Simulation summary

bulk solid FeMn$_{2}$(CO)$_{14}$, molecular crystal, SG C2/m, 2 f.u./primitive cell by rev-vdW-DF2 (remark: this method missed its lab check on differences between like compounds; melting and decomposition are ignored; this method overstates metal-organics' vapor pressures, on average over tenfold; this functional's sublimation energies depend on the pseudopotentials) => log10 VP (Pa, 25 °C) -0.7, log10 VP (Pa, 75 °C) 1.9, log10 VP (Pa, 125 °C) 3.8, sublimation temperature T$_{sub}$ at a vapour pressure of 1 mmHg 354 K
solid V(NMe2)4, molecular crystal, SG P$\bar{1}$, 4 f.u./primitive cell by rev-vdW-DF2 (remark: this method missed its lab check on differences between like compounds; melting and decomposition are ignored; this method overstates metal-organics' vapor pressures, on average over tenfold; this functional's sublimation energies depend on the pseudopotentials) => log10 VP (Pa, -25 °C) -1.2, log10 VP (Pa, 25 °C) 1.7, log10 VP (Pa, 75 °C) 3.8
solid Cu(C13H25N2)(C8H18Si2) (C13H25N2 has SMILES CC(=CC(C)=NCC(C)C)[N-]CC(C)C, C8H18Si2 has SMILES C[Si](C)(C)C#C[Si](C)(C)C), molecular crystal, SG P$\bar{1}$, 2 f.u./primitive cell by rev-vdW-DF2 (remark: this method missed its lab check on differences between like compounds; melting and decomposition are ignored; this method overstates metal-organics' vapor pressures, on average over tenfold; a very soft mode may overstate the entropy and pressure; this functional's sublimation energies depend on the pseudopotentials) => log10 VP (Pa, 100 °C) -0.7, log10 VP (Pa, 150 °C) 1.6
solid Bi2(Et)4Te, crystal of discrete molecules, P43212, 4 f.u. per primitive cell by r²SCAN-D4//rev-vdW-DF2 (remark: the same calculation in rev-vdW-DF2 missed its lab check on differences between like compounds; melting and decomposition are ignored; this method overstates metal-organics' vapor pressures, on average over tenfold; a very soft mode may overstate the entropy and pressure) => log10 VP (Pa, 25 °C) -3.1, log10 VP (Pa, 100 °C) 1.2, log10 VP (Pa, 150 °C) 3.2, log10 VP (Pa, 200 °C) 4.8, sublimation temperature T$_{sub}$ at a vapour pressure of 1 mmHg 395 K
solid Ga(acac)3, molecular crystal, space group P21/c, 4 formula units per primitive cell, hypothetical packing copied from the Al analogue by rev-vdW-DF2 (remark: this method missed its lab check on differences between like compounds; melting and decomposition are ignored; this method overstates metal-organics' vapor pressures, on average over tenfold; a very soft mode may overstate the entropy and pressure; this functional's sublimation energies depend on the pseudopotentials) => log10 VP (Pa, 75 °C) -0.2
solid Ni(C6H14PSe2)2 (C6H14PSe2 has SMILES CC(C)P(=[Se])([Se-])C(C)C), molecular crystal, SG P21/c, 2 f.u./primitive cell by rev-vdW-DF2 (remark: this method missed its lab check on differences between like compounds; melting and decomposition are ignored; this method overstates metal-organics' vapor pressures, on average over tenfold; a very soft mode may overstate the entropy and pressure; this functional's sublimation energies depend on the pseudopotentials) => log10 VP (Pa, 200 °C) 0.6
solid Ta2(OiPr)8(OMe)2, P$\bar{1}$ phase, molecular solid, 1 formula unit in each primitive cell by r²SCAN+rVV10//rev-vdW-DF2 (remark: the same calculation in rev-vdW-DF2 missed its lab check on differences between like compounds; melting and decomposition are ignored; a very soft mode may overstate the entropy and pressure) => log10 VP (Pa, 100 °C) -1.4, log10 VP (Pa, 150 °C) 1.2
crystal of [Sc(hfac)3], molecular solid in P$\bar{3}$, primitive cell of 6 formula units, assumed to pack like the corresponding molybdenum compound by r²SCAN-D4//rev-vdW-DF2 (remark: the same calculation in rev-vdW-DF2 missed its lab check on differences between like compounds; melting and decomposition are ignored; this method overstates metal-organics' vapor pressures, on average over tenfold; a very soft mode may overstate the entropy and pressure) => log10 VP (Pa, 0 °C) -1.6, log10 VP (Pa, 25 °C) 0.4
solid Pt(C9H12F6NO2)2 (C9H12F6NO2 has SMILES COCCN=C(C)CC([O-])(C(F)(F)F)C(F)(F)F), molecular lattice, sp. gr. P$\bar{1}$, primitive-cell Z = 1, hypothetical packing borrowed from the Pd congener by r²SCAN-D4//rev-vdW-DF2 (remark: the same calculation in rev-vdW-DF2 missed its lab check on differences between like compounds; melting and decomposition are ignored; this method overstates metal-organics' vapor pressures, on average over tenfold) => log10 VP (Pa, 25 °C) -7.0, log10 VP (Pa, 175 °C) 1.6, log10 VP (Pa, 225 °C) 3.3, log10 VP (Pa, 275 °C) 4.7, sublimation temperature T$_{sub}$ at a vapour pressure of 1 mmHg 462 K
solid-phase In(acac)3 (acac = acetylacetonate), molecular solid in P21/c, primitive cell of 4 formula units, assumed to pack like the corresponding chromium compound by PBE0-D4//rev-vdW-DF2 (remark: the same calculation in rev-vdW-DF2 missed its lab check on differences between like compounds; melting and decomposition are ignored; this method overstates metal-organics' vapor pressures, on average over tenfold; a very soft mode may overstate the entropy and pressure) => log10 VP (Pa, 25 °C) -1.1, log10 VP (Pa, 75 °C) 2.0, log10 VP (Pa, 125 °C) 4.4, log10 VP (Pa, 175 °C) 6.1
solid Ru(C17H29)(CO)2H (C17H29 has SMILES CC(C)c1c[c-](C(C)C)c(C(C)C)c1C(C)C), molecular crystal in C2/c with Z = 4 in the primitive cell, ordered approximant of a disordered structure by r²SCAN+rVV10//rev-vdW-DF2 (remark: the same calculation in rev-vdW-DF2 missed its lab check on differences between like compounds; melting and decomposition are ignored) => log10 VP (Pa, 25 °C) -3.5, log10 VP (Pa, 75 °C) -0.5, log10 VP (Pa, 125 °C) 1.7, log10 VP (Pa, 175 °C) 3.4, sublimation temperature T$_{sub}$ at a vapour pressure of 1 mmHg 409 K
solid Y(hfac)3(C4H6N2)2 (C4H6N2 has SMILES Cn1ccnc1), molecular crystal, C2/c, Z = 2 per primitive cell, hypothetical packing taken from the Dy analogue, ordered model of a disordered structure by PBE0-D4//rev-vdW-DF2 (remark: the same calculation in rev-vdW-DF2 missed its lab check on differences between like compounds; melting and decomposition are ignored; this method overstates metal-organics' vapor pressures, on average over tenfold; a very soft mode may overstate the entropy and pressure) => log10 VP (Pa, 25 °C) -1.2, log10 VP (Pa, 75 °C) 2.3, log10 VP (Pa, 125 °C) 4.8, log10 VP (Pa, 175 °C) 6.8, sublimation temperature T$_{sub}$ at a vapour pressure of 1 mmHg 346 K
solid Mn(hfac)2(C3H6O)2 (C3H6O has SMILES CC(C)=O), molecular crystal, space group Cc, an ordered model of a disordered crystal by r²SCAN+rVV10//rev-vdW-DF2 (remark: the same calculation in rev-vdW-DF2 missed its lab check on differences between like compounds; melting and decomposition are ignored; a very soft mode may overstate the entropy and pressure) => log10 VP (Pa, 25 °C) -8.4, log10 VP (Pa, 75 °C) -4.0, log10 VP (Pa, 125 °C) -0.8, log10 VP (Pa, 175 °C) 1.7, sublimation temperature T$_{sub}$ at a vapour pressure of 1 mmHg 459 K
solid Ti(C5H4tBu)(C5H7N2)Cl2 (C5H7N2 has SMILES Cc1cc(C)[n-]n1), molecular crystal, SG P$\bar{1}$, 2 f.u./primitive cell by PBE0-D4//rev-vdW-DF2 (remark: the same calculation in rev-vdW-DF2 missed its lab check on differences between like compounds; melting and decomposition are ignored; this method overstates metal-organics' vapor pressures, on average over tenfold) => log10 VP (Pa, 25 °C) -1.5, log10 VP (Pa, 100 °C) 2.3, log10 VP (Pa, 150 °C) 4.1, log10 VP (Pa, 200 °C) 5.5, sublimation temperature T$_{sub}$ at a vapour pressure of 1 mmHg 368 K
solid C12H37B2N5Si2 (SMILES CN(C)B(N[Si](C)(C)C)N(B(N(C)C)N(C)C)[Si](C)(C)C), molecular crystal, SG P21/c, 4 f.u./primitive cell by r²SCAN-D4//rev-vdW-DF2 (remark: the same calculation in rev-vdW-DF2 missed its lab check on differences between like compounds; melting and decomposition are ignored) => log10 VP (Pa, 25 °C) -0.1, log10 VP (Pa, 75 °C) 2.5, log10 VP (Pa, 125 °C) 4.4, log10 VP (Pa, 175 °C) 5.8, sublimation temperature T$_{sub}$ at a vapour pressure of 1 mmHg 340 K
solid Fe(C5H4Br)2 (C5H4Br has SMILES Brc1ccc[cH-]1), crystal of discrete molecules, P21, 2 f.u. per primitive cell by rev-vdW-DF2 (remark: this method missed its lab check on differences between like compounds; melting and decomposition are ignored; this method overstates metal-organics' vapor pressures, on average over tenfold; this functional's sublimation energies depend on the pseudopotentials) => log10 VP (Pa, 25 °C) -0.9, log10 VP (Pa, 50 °C) 0.3, log10 VP (Pa, 100 °C) 2.4, log10 VP (Pa, 150 °C) 4.0, sublimation temperature T$_{sub}$ at a vapour pressure of 1 mmHg 366 K
solid Cr(C10H15N)(CO)3 (C10H15N has SMILES CC(c1ccccc1)N(C)C), crystal of discrete molecules, P212121, 4 f.u. per primitive cell by r²SCAN+rVV10//rev-vdW-DF2 (remark: the same calculation in rev-vdW-DF2 missed its lab check on differences between like compounds; melting and decomposition are ignored) => log10 VP (Pa, 25 °C) -3.7, log10 VP (Pa, 75 °C) -0.8, log10 VP (Pa, 125 °C) 1.4, log10 VP (Pa, 175 °C) 3.1, sublimation temperature T$_{sub}$ at a vapour pressure of 1 mmHg 418 K
bulk solid BNH$_{3}$F$_{3}$, molecular crystal, orthorhombic, Pbca, Z = 8 by PBE0-D4//rev-vdW-DF2 (remark: the same calculation in rev-vdW-DF2 missed its lab check on differences between like compounds; melting and decomposition are ignored; the molecule's bonding changes as it leaves the crystal) => log10 VP (Pa, 25 °C) -5.2, log10 VP (Pa, 175 °C) 1.3, log10 VP (Pa, 225 °C) 2.6, log10 VP (Pa, 275 °C) 3.7, sublimation temperature T$_{sub}$ at a vapour pressure of 1 mmHg 477 K
solid Er2(OtBu)2(C5H5)4, molecular crystal, SG P21/c, 2 f.u./primitive cell by PBE0-D4//rev-vdW-DF2 (remark: the same calculation in rev-vdW-DF2 missed its lab check on differences between like compounds; melting and decomposition are ignored; this method overstates metal-organics' vapor pressures, on average over tenfold; a very soft mode may overstate the entropy and pressure) => log10 VP (Pa, 25 °C) -7.3, log10 VP (Pa, 225 °C) 2.8, log10 VP (Pa, 275 °C) 4.2, log10 VP (Pa, 325 °C) 5.3, sublimation temperature T$_{sub}$ at a vapour pressure of 1 mmHg 478 K
solid Y(thd)3(bipy), molecular crystal, space group P-1, 2 formula units per primitive cell, hypothetical packing copied from the Dy analogue by PBE0-D4//rev-vdW-DF2 (remark: the same calculation in rev-vdW-DF2 missed its lab check on differences between like compounds; melting and decomposition are ignored; this method overstates metal-organics' vapor pressures, on average over tenfold) => log10 VP (Pa, 25 °C) -6.8, log10 VP (Pa, 175 °C) 3.1, log10 VP (Pa, 225 °C) 5.1, log10 VP (Pa, 275 °C) 6.6, sublimation temperature T$_{sub}$ at a vapour pressure of 1 mmHg 427 K